Sc2O3 [R3m], at a pressure of 4 GPa by LDA (remark: doubtful: it includes the strain energy of another functional's geometry) -> H − H(R-3c) 126.0 meV atom⁻¹